ωB97M-V/SMD//B3LYP-D4 gives the intermediate in the aqueous cleavage of the Si-H bond of SiH2(SiH3)-H (a cluster model of silicon) by OH⁻ with N(CH3)4⁺ (3 further explicit waters, etchant at 1 mol/L, its parts already together, associative path; at this point: adduct) a Si-H Wiberg bond order (bond to the leaving group) of 0.76, an IAO atomic charge at the Si centre of 0.54 e, a leaving-hydrogen IAO charge of -0.30 e and a Wiberg bond order of the new Si–O bond of 0.36.
ωB97M-V/SMD//B3LYP-D4 predicts that the first intermediate in the aqueous cleavage of the Si-H bond of SiH-H on an edge of a ten-atom cage cut from silicon and capped with H, as on a (100) face (a cluster model of silicon) by OH⁻ with N(CH3)4⁺ (3 further explicit waters, etchant at 1 mol/L, its parts already together, associative path; at this point: adduct) has a Si-H Wiberg bond order (bond to the leaving group) of 0.91, an IAO atomic charge at the Si centre of 0.70 e, a leaving-hydrogen IAO charge of -0.15 e and a Wiberg bond order of the new Si–O bond of 0.52.
ωB97M-V/SMD//B3LYP-D4 predicts that the first transition state in the aqueous cleavage of the Si-H bond of SiH2(OH)-H by F⁻ (3 further explicit waters, etchant at 1 mol/L, associative path; at this point: Si-F forms) has a Si-H Wiberg bond order (bond to the leaving group) of 0.85, an IAO atomic charge at the Si centre of 1.04 e, a leaving-hydrogen IAO charge of -0.25 e and a Si-F Wiberg bond order (forming bond) of 0.18.
ωB97M-V/SMD//B3LYP-D4 gives the first intermediate in the aqueous cleavage of the Si-H bond of SiH(OH)2-H by F⁻ (3 further explicit waters, etchant at 1 mol/L, associative path; at this point: adduct) a Si-H Wiberg bond order (bond to the leaving group) of 0.84, an IAO atomic charge at the Si centre of 1.41 e, a leaving-hydrogen IAO charge of -0.26 e and a Wiberg bond order of the new Si–F bond of 0.43.
ωB97M-V/SMD//B3LYP-D4 predicts that the second intermediate in the aqueous cleavage of the Si-H bond of Si(SiH3)F2-H (a cluster model of silicon) by NH2O⁻ (3 further explicit waters, etchant at 1 mol/L, associative path; at this point: adduct) has a Si-H Wiberg bond order (bond to the leaving group) of 0.72, an IAO atomic charge at the Si centre of 1.37 e and a leaving-hydrogen IAO charge of -0.32 e.
ωB97M-V/SMD//B3LYP-D4 gives the intermediate in the aqueous oxidation of the Si-H bond of Si(OH)-H on an edge of a ten-atom cage cut from silicon and capped with H, as on a (100) face (a cluster model of silicon) by ClO⁻ (3 further explicit waters, etchant at 1 mol/L, multistep oxidation; at this point: adduct) a Si-H Wiberg bond order (bond to the leaving group) of 0.89, an IAO atomic charge at the Si centre of 0.76 e and a leaving-hydrogen IAO charge of -0.17 e.